Simulation summary

With rev-vdW-DF2, we obtain for subsurface interstitial S under the Si-terminated TaSi2(10-12) surface (1.0 S atoms/nm², most stable site 2.15 to 4.3 Å deep) (remark: this method missed its lab check on pure metals; a host atom moved far off its site; metastable, as a structure with a displaced host atom lies over 1 eV lower) an absorption energy (S taken from gaseous H2S minus H2, negative if exothermic) of 4.16 eV and an energy relative to S on the surface of 6.42 eV.
Calculations on B occupying a subsurface interstitial site under ferromagnetic Ni(111) (areal boron concentration 2.1 nm⁻², lowest-energy configuration with the atom in the first 2.15 Å below the surface) with rev-vdW-DF2 (remark: this method missed its lab check on pure metals) yield an absorption energy (B taken from gaseous BH3 minus 3/2 H2, negative if exothermic) of -1.13 eV and an energy relative to B on the surface of -0.56 eV.
With BEEF-vdW on rescaled rev-vdW-DF2 geometries, we obtain for interstitial nitrogen just below the molybdenum (100) surface (areal nitrogen concentration 1.3 nm⁻², lowest-energy configuration with the atom in the first 2.15 Å below the surface) (remark: the same calculation in rev-vdW-DF2 missed its lab check on pure metals; run without spin, though it may be magnetic) an absorption energy (N taken from gaseous NH3 minus 3/2 H2, negative if exothermic) of 0.77 eV.
Calculations on F absorbed interstitially just beneath the Ti5Si3(0001) surface with Si/Ti termination (areal fluorine concentration 2.1 nm⁻², lowest-energy configuration with the atom in the first 2.15 Å below the surface) with rev-vdW-DF2 (remark: this method missed its lab check on pure metals; not fully relaxed) yield an absorption energy (F taken from gaseous HF minus ½ H2, negative if exothermic) of -1.25 eV.
With BEEF-vdW on rescaled rev-vdW-DF2 geometries, we obtain for C occupying an interstitial site under the Al-terminated (110) surface of gamma-TiAl (indices of the four-atom cell, 1.5 C atoms/nm², most stable site up to 2.15 Å deep) (remark: the same calculation in rev-vdW-DF2 missed its lab check on pure metals) an absorption energy (C taken from gaseous CH4 minus 2 H2, negative if exothermic) of 0.54 eV and an energy relative to C on the surface of -0.80 eV.